Computed values

Compound; Space group; Case; Method; Elastic strain energy [meV per atom]; Uniaxial stress (tension positive) [GPa]
FeCoGa₂; No. 123; uniaxial strain ∥ [110]: -3.6%, transverse dimensions constant; MACE-MPA-0 (machine-learned potential); 14.40; -11.18